Fe₅Ni [No. 123] by optB88-vdW (remark: not the ground state; doubtful: it includes the strain energy of another functional's geometry) -> formation energy per atom 0.07 eV atom⁻¹